First-principles data

## Mo (110), bare, tricarbonyl(cycloheptatriene)molybdenum adsorbed on a full inhibitor layer of bis(dimethylamino)dimethylsilane (bound by SiMe2(NMe2)2 → SiC6H17N2* + ½ H2; 2.0 per nm²), less one molecule per cell,, supercell area of 1.54 nm²
r2SCAN+rVV10 results
remark: the adsorbed molecule has taken so much charge that it has all but reacted
d(C_ads–Mo_surf), shortest: 2.16 angstrom
elevation of the precursor's Mo above the highest non-hydrogen atom of the undisturbed layer: -2.3 angstrom
net charge of the adsorbed molecule by Bader charge analysis: -3.57 e